IrSi (space group Pnma), Si vacancy / DFT-PBEsol (remark: the same calculation in r2SCAN missed its lab check on diffusion in compounds; the perfect crystal would probably distort at 0 K; the crystal distorts easily, so it may depend on the cell; may not be converged with the cell's size) / activation energy of diffusion, formation plus migration (along b, stoichiometric crystal at 300 °C) 3.27 eV